{"compound": "V3N", "space_group": "P6322", "system": "at the lattice parameters of W3N", "method": "DFT (r2SCAN)", "remark": "without LO-TO splitting", "maximum zone-center phonon frequency (no LO-TO splitting) [cm⁻¹]": 566}
{"compound": "Al4AsSb3", "space_group": "Pmm2", "method": "LAK", "remark": "doubtful: it includes the strain energy of another functional's geometry", "enthalpy of formation [eV atom⁻¹]": -0.30}